{"compound": "monoclinic zirconium dioxide", "system": "Cr_Zr defect, charge -2, spin 2, about C1 symmetry, nucleus: O with 1 Cr at 2.00 Å and 2 Zr at 2.00 to 2.10 Å, 2.0 Å from the atom with the most spin", "method": "PBEsol on HSE06 geometries", "isotropic part of the ¹⁷O hyperfine tensor [MHz]": 3.10, "axial component of the ¹⁷O hyperfine tensor, (A∥ − A_iso)/2 [MHz]": 0.45, "¹⁷O nuclear quadrupole coupling e²Qq/h [MHz]": -0.86, "spin density integrated over the atom's Voronoi cell [electrons]": 0.029}
{"compound": "O vacancy near the interface of nitrided SiO2 on 4H-SiC(11-20)", "system": "4.6 Å into the amorphous SiO2 from interface 1, at a site bonded to 2 Si, Fermi level at the VBM of 4H-SiC, against O2 molecules", "method": "HISS", "remark": "one site in one model; not checked against measurements", "defect formation energy in charge state +2 [eV]": 5.14, "defect formation energy in charge state +1 [eV]": 6.64, "defect formation energy in charge state 0 [eV]": 5.72}
{"compound": "CrF3(01-12) at its fivefold site", "system": "reaction Cr(NMe2)* + F* + HNMe2(g) → Cr(NMe2)2* + HF(g) at a top Cr atom (originally bonded to 5 F), 1.27 nm² cell", "method": "RPBE//r²SCAN+rVV10", "remark": "not checked against measurements; a ligand is more a radical than an anion; a state may be metastable; another spin state is close in energy; electrons also move or pair; includes a change of distant moments; its electronic state is in doubt", "ΔE_rxn for the ligand-uptake step [eV]": 0.91}
{"compound": "cubic diamond (carbon)", "system": "Cr_C defect, charge -1, spin 1/2, about D2d symmetry, nucleus: C with 4 C at 1.52 to 1.54 Å, 5.05 Å from the atom with the most spin, mean of 4 alike", "method": "DD-PBE0 on HSE06 geometries", "isotropic ¹³C hyperfine coupling constant [MHz]": 1.41, "¹³C anisotropic hyperfine parameter b (A∥ = a + 2b) [MHz]": 0.14, "spin density integrated over the atom's Voronoi cell [electrons]": 0.001}
{"compound": "reaction Al(CH3)Cl2* → AlCl2* + CH3* on Al/Cu-terminated θ-CuAl2(101)", "method": "RPBE//rev-vdW-DF2", "remark": "this method puts whole depositions too far uphill", "ΔrE for separately adsorbed species [eV]": 0.14}
{"compound": "ZnTe (F-43m) with Al on 6.25% of the Zn sites (1.1×10²¹ cm⁻³)", "system": "periodic array of neutral dopants, at the undoped r2SCAN+rVV10 lattice, no spin-orbit coupling", "method": "HSE06 on r²SCAN geometries", "remark": "not checked against measurements", "no. of mobile electrons per dopant atom": 1, "calculated undoped host band gap [eV]": 2.283}
{"compound": "tantalum disilicide", "space_group": "P6222", "system": "O_i defect, additional low-energy O_i geometry, neighbours Si ×2 and Ta ×2, nearest pristine-lattice Si site at 1.40 Å", "method": "PBEsol on rescaled r²SCAN geometries", "remark": "not checked against measurements", "ZPE-uncorrected site energy measured from the r2SCAN-preferred oxygen site (2-fold coordinated by silicon) [eV]": 0.09}
{"compound": "Au grain-boundary self-diffusion along the Σ9(114)[1-10] symmetric tilt boundary of fcc Au", "method": "RPBE", "remark": "the same calculation in r2SCAN missed its lab check; may depend on the cell's width", "activation energy in the easiest direction minus the bulk value [eV]": -0.32}
{"compound": "bare amorphous InGaZnO4", "system": "etch step *InCl + HCl(g) → *InCl-Cl + H (on 1 O) (HCl splitting its H-Cl bond; once the site has reacted with 1 HCl), at a site with one In that starts bonded to O at 1.96, O at 2.01, O at 2.13 and O at 2.22 Å, 1.16 nm² cell", "method": "r²SCAN+rVV10", "remark": "one patch of a glass that a learned potential made; the reference surface relaxed to a lower form; the site starts with other ligands than the equation's", "position of the slab's highest filled level prior to reaction, with the vacuum level set to zero [eV]": -6.98, "position of the slab's lowest empty level prior to reaction, with the vacuum level set to zero [eV]": -5.25, "outward dipole moment of the cell with the products adsorbed, relative to the unreacted surface [e Å]": 0.06}
{"compound": "gas-phase dissociative electron attachment e⁻ + Co(C2Me2)(CO)2(NO) → Co(C2Me2)(CO)(NO)⁻ + CO", "system": "C2Me2: 2-butyne", "method": "B2GP-PLYP-D3(BJ)//ωB97X-D3(BJ)", "remark": "not checked against measurements; the double hybrid and the other functionals disagree", "thermodynamic energy threshold E_thr at 0 K [eV]": 1.01}
{"compound": "RuO2(110) surface without adsorbates", "system": "reaction NH3 → NH2* + H* (dissociative adsorption), surface supercell of 1.18 nm²", "method": "transition-state theory on RPBE//r²SCAN+rVV10", "remark": "r2SCAN+rVV10 missed its lab check on barriers; its electronic state is in doubt; r2SCAN+rVV10's magnetism here may be an artefact", "log10 k (s⁻¹) for barrier crossing from the adsorbed state, 100 °C": 5.6, "log10 k (s⁻¹) for barrier crossing from the adsorbed state, 200 °C": 7.0, "log10 k (s⁻¹) for barrier crossing from the adsorbed state, 300 °C": 7.9, "log10 k (s⁻¹) for barrier crossing from the adsorbed state, 400 °C": 8.6}
{"compound": "aqueous HF + H3PO4 etch step that breaks the Si-O bond of the SiO2 model cluster Si(OSiH3)(OH)2-OH", "system": "3 more waters included explicitly, 1 mol dm⁻³ etchant with its components already associated, proceeds associatively", "method": "B3LYP-D4/C-PCM", "remark": "this method missed its lab check", "ΔG(lower → upper point) at T = 25 °C using the barrier-determining pair from ωB97M-V [kJ mol⁻¹]": 55.0}